{"formula": "orthorhombic RbKAlF5", "sg": "Pmmm, no. 47", "case": "Sr_K, 1 in every 4 substituted", "xc": "MACE-MPA-0 (machine-learned potential)", "ΔE_sub [eV]": -0.5}